First-principles data

RbICl2 (P6_3/mmc, No. 194)
functional: PET-OMAD-S+D3(BJ) (machine-learned potential)
elastic stiffness constant C11: 7.86 GPa
elastic stiffness constant C12: 13.80 GPa
elastic stiffness constant C13: 10.39 GPa
elastic stiffness constant C33: 26.84 GPa
elastic stiffness constant C44: -15.37 GPa

RaCd2Sb2 (P-3m1), at 6 GPa
functional: DFT-HSE06
lattice parameter a: 4.671 Å
unit-cell parameter c: 7.987 Å
theoretical density: 7.639 g/cm³
average nearest-neighbor distance: 2.947 Å
shortest center-to-vertex distance in the Sb coordination polyhedron: 2.826 Å
d_max from Sb to its first coordination shell: 2.907 Å